Simulation summary

When the gas-phase dissociative electron attachment e⁻ + Ti(OtBu)2 → Ti(OtBu) + OtBu⁻ is calculated with ωB97M-V//ωB97X-D3(BJ) (remark: not checked against measurements; a ground state's spin is unsure), the 0 K thermochemical limit for the reaction is 3.16 eV.

We ran ωB97M-V//PBE0-D3(BJ) on the gas-phase reaction Al(dmap)Cl2 → AlHCl2 + CH3N(CH3)CH2C(CH3)O (dmap: 1-dimethylamino-2-propoxide) (remark: this method missed its lab check on main-group barriers; the saddle lies below the separated products) and found that its enthalpy of activation at 298 K for a single step is 244.5 kJ/mol.